Simulation summary

DFT-PBEsol gives tetragonal InLi2LuO4 (space group I-4m2) (remark: without LO-TO splitting) a highest zone-center phonon frequency of 522 cm-1.
rev-vdW-DF2 predicts that trigonal ordered HfS0.5Se1.5 (space group P3m1) (remark: without LO-TO splitting) has a highest zone-center phonon frequency of 302 cm-1.